ordered Ga$_{0.75}$Al$_{0.25}$As (#38), under an applied pressure of 1.5 GPa; PBEsol; average electron effective mass: 0.05 m0